{"formula": "In3SeS2", "sg": "Cmcm", "xc": "r2SCAN+rVV10", "atomic volume [Å³/atom]": 27.5}
{"formula": "O20Ta7V3", "sg": "Cmmm, orthorhombic", "xc": "r²SCAN", "atomic volume [Å³/atom]": 11.5}
{"formula": "KO6RaSbZr", "sg": "P4/nmm, tetragonal", "xc": "r²SCAN", "net spin moment [μ_B/atom]": 0.00}
{"formula": "(11-20) Co5Ge surface", "sg": "P-3m1, trigonal", "xc": "r²SCAN", "specific surface energy [J m⁻²]": 1.91}